Computed values

Within r2SCAN+U+rVV10, the (001) facet of TiRbBr3 (P-1, No. 2) (outermost layer RbBr, subsurface 2 Br) is found to have a surface energy of 0.2 J/m2.
Within DFT (r2SCAN), the (001) facet of Y2BaSi2O7F2 (P-1, No. 2) (outermost layer Y, subsurface F) is found to have a surface energy of 1.4 J/m2.
The (010) facet of GaAuCu2 (Pmmn, No. 59) (outermost layer a half-occupied layer of AuGa, subsurface 2 Cu) was studied in DFT (r2SCAN), where its surface energy equals 1.1 J/m2.
The (0001) surface of Hf5Si3N (P63/mcm) (ending in half a plane of Hf2N over Hf3Si3) was studied in DFT (r2SCAN), where its surface energy equals 2.2 J/m2.
The (110) facet of AlAgGe2O6 (C2/c, No. 15) (outermost layer a half-occupied layer of O, subsurface a half-occupied layer of O and Ag) was studied in DFT (r2SCAN), where its surface energy equals 1.1 J/m2.
The (110) facet of Sn2PtRuNb2 (I-42d, No. 122) (outermost layer Sn2PtRuNb2, subsurface Sn2PtRuNb2) was studied in DFT (r2SCAN), where its surface energy equals 2.1 J/m2.
Within DFT (r2SCAN), the (210) facet of CoNbAs (Pnma, No. 62) (outermost layer As, subsurface Nb) is found to have a surface energy of 1.6 J/m2.
Within DFT (r2SCAN), the (100) facet of Co2Ho3Ge3 (Cmcm, No. 63) (outermost layer Co2Ho3Ge3, subsurface Co2Ho3Ge3) is found to have a surface energy of 1.7 J/m2.
The (111) facet of Rh3PrC (Pm-3m, No. 221) (outermost layer a half-occupied layer of C, subsurface PrRh3) was studied in DFT (r2SCAN), where its surface energy equals 1.5 J/m2.
The (100) facet of Gd2Ru2O7 (gadolinium ruthenate) (Fd-3m, No. 227) (outermost layer a half-occupied layer of Gd2Ru2, subsurface O) was studied in DFT (r2SCAN), where its surface energy equals 2.0 J/m2.
Within DFT (r2SCAN), the (001) facet of VZrP (Pnma, No. 62) (outermost layer Zr, subsurface P) is found to have a surface energy of 2.4 J/m2.
The (210) surface of LiH2PO3 (Pna21) (ending in LiH3O2 over O) was studied in DFT (r2SCAN), where its surface energy equals 0.3 J/m2.
The (001) surface of Ca2MnFeO5 (Pnma) (ending in 2 O over O) was studied in r2SCAN+U, where its surface energy equals 1.2 J/m2.
The (510) facet of Ni7Co3 (C2/m, No. 12) (outermost layer Ni7Co3, subsurface Ni7Co3) was studied in DFT (r2SCAN), where its surface energy equals 2.2 J/m2.
The (110) surface of BaLaBS4 (P21/m) (ending in B over half a plane of S and S) was studied in DFT (r2SCAN), where its surface energy equals 0.3 J/m2.
Within DFT (r2SCAN), the (100) surface of Mg5Si2O8F2 (P21/c) (ending in Mg over F) is found to have a surface energy of 1.3 J/m2.
The (100) facet of Al2Ho3 (P4_2/mnm, No. 136) (outermost layer a half-occupied layer of Ho, subsurface 2 Al) was studied in DFT (r2SCAN), where its surface energy equals 1.2 J/m2.
The (101) surface of ScPdSi (Pnma) (ending in ScSi over Sc) was studied in DFT (r2SCAN), where its surface energy equals 1.4 J/m2.
Within r2SCAN+rVV10, the (001) surface of AuCrTe4 (P2/m) (ending in half a plane of Te over half a plane of Au, half a plane of Te and Te) is found to have a surface energy of 0.7 J/m2.
Within DFT (r2SCAN), the (111) facet of PtRh2Zr (P4/mmm, No. 123) (outermost layer PtRh2Zr, subsurface PtRh2Zr) is found to have a surface energy of 2.3 J/m2.
The (010) facet of IrLaGe2 (Cmcm, No. 63) (outermost layer Ge, subsurface La) was studied in DFT (r2SCAN), where its surface energy equals 1.3 J/m2.
The (10-10) facet of ReMg3H7 (P6_3/mmc, No. 194) (outermost layer Mg2H3, subsurface 4 H) was studied in DFT (r2SCAN), where its surface energy equals 0.5 J/m2.
Within r2SCAN+rVV10, the (001) facet of SnSbBS4 (P2_1, No. 4) (outermost layer SbS, subsurface BS) is found to have a surface energy of 0.2 J/m2.
Within DFT (r2SCAN), the (112) facet of Pt2La3Si2N3 (I4/mmm, No. 139) (outermost layer Si, subsurface LaN) is found to have a surface energy of 1.0 J/m2.
The (111) facet of diamond cubic silicon (outermost layer Si, subsurface Si) was studied in DFT (r2SCAN), where its surface energy equals 1.8 J/m2. In the lab, the (111) surface of Si (Fd-3m) shows a surface energy of 1.24 J/m² (single crystal, (111) face, cleavage).
The (0001) facet of PuS (plutonium monosulfide) (R-3m, No. 166) (outermost layer a half-occupied layer of S, subsurface Pu) was studied in DFT (r2SCAN), where its surface energy equals 1.6 J/m2.
The (11-20) facet of MnZnBaF6 (P312, No. 149) (outermost layer F, subsurface F and F) was studied in r2SCAN+U, where its surface energy equals 0.5 J/m2.
Within DFT (r2SCAN), the (10-1) surface of K2PaF7 (C2/c) (ending in F over K) is found to have a surface energy of 0.3 J/m2.
The (001) facet of In2GeSe (I-42d, No. 122) (outermost layer a half-occupied layer of In, subsurface GeSe) was studied in r2SCAN+rVV10, where its surface energy equals 0.8 J/m2.
The (001) facet of VBiCaO5 (Pbca, No. 61) (outermost layer O, subsurface O) was studied in DFT (r2SCAN), where its surface energy equals 0.8 J/m2.
The (10-10) surface of YPdSn (P-62m) (ending in half a plane of YPdSn over Sn) was studied in DFT (r2SCAN), where its surface energy equals 1.3 J/m2.
Within DFT (r2SCAN), the (13-40) facet of Tl3PO4 (thallous phosphate) (P6_3, No. 173) (outermost layer a half-occupied layer of Tl2O2, subsurface 2 Tl, PO, 2 O, a half-occupied layer of Tl2O2 and 2 Tl) is found to have a surface energy of 0.2 J/m2.